At the r2SCAN level, monoclinic AgPO$_4$ in C2/c shows a VB1–VB2 splitting of 0.01 eV.
According to r2SCAN, RhTb₂Si₃ in P6₃/mmc has a reflectance (λ = 450 nm) of 45 %, a reflectance (λ = 550 nm) of 49 %, a reflectance (λ = 633 nm) of 51 % and a reflectance (λ = 650 nm) of 51 %.
At the r2SCAN level, HfNbAs in Pnma shows a L* of 78, a CIELAB red-green coordinate a* of -1, a CIELAB yellow-blue coordinate b* of 3 and a CIELAB chroma of 4.
According to r2SCAN, monoclinic Au$_6$Pd$_2$Hf in C2/m has a shortest Hf–Pd bond length of 2.82 Å, a shortest Pd–Au bond length of 2.83 Å and a shortest Au–Au distance of 2.84 Å.
At the r2SCAN level, orthorhombic MgScB$_4$ in Immm shows a Mg quadrupolar coupling constant C$_Q$ (absolute value) of 3.72 MHz, a highest ν$_{NQR}$(Mg) of 1.10 MHz, a principal component of the electric field gradient at the boron site of 1.12 ×10²¹ V/m², a η of the EFG at B of 0.32, a B quadrupolar coupling constant C$_Q$ (absolute value) of 1.10 MHz and a highest ν$_{NQR}$(B) of 0.559 MHz.
At the r2SCAN level, La6Ir3Pt in P21/m shows an average Bader charge of La of 1.30 e, an average Bader charge of Ir of -2.00 e and an average Bader charge of Pt of -1.81 e.
At the HSE06 level, rhombohedral HfCoF$_6$ in R-3m shows a maximum absolute site-projected moment within Co spheres of 2.67 Bohr magnetons.
At the r2SCAN level, orthorhombic Pt$_2$MoGeSi$_2$ in Pmc2$_1$ shows a Ge quadrupolar coupling constant C$_Q$ (absolute value) of 36.5 MHz and a highest ν$_{NQR}$(Ge) of 5.95 MHz.
At the r2SCAN shifted to the HSE06 gap level, trigonal CdLiKS$_2$ in P3m1 shows an index of refraction at 589 nm for light polarized perpendicular to the c-axis of 2.14 and an index of refraction along c at a wavelength of 589 nm of 2.16.
At the r2SCAN level, Pb2CuPuS5 in Cmc21 shows an unsigned on-site spin magnetic moment (Cu, w/ SOC) of 0.23 Bohr magnetons and an unsigned on-site spin magnetic moment (Pu, w/ SOC) of 3.69 Bohr magnetons.
According to r2SCAN+rVV10, hexagonal Sc$_2$SbTe in P6$_3$/mmc has a scandium 3d density of states at the Fermi energy per eV per scandium atom of 1.09, an antimony 5s density of states at the Fermi energy per eV per antimony atom of 0.002, an antimony 5p density of states at the Fermi energy per eV per antimony atom of 0.052, a tellurium 5s density of states at the Fermi energy per eV per tellurium atom of 0.002 and a tellurium 5p density of states at the Fermi energy per eV per tellurium atom of 0.055.
At the r2SCAN level, tetragonal Zn$_3$Au$_{13}$ in P4mm shows a gold 5d density of states at the Fermi energy per eV per gold atom of 0.080 and a zinc 3d density of states at the Fermi energy per eV per zinc atom of 0.004.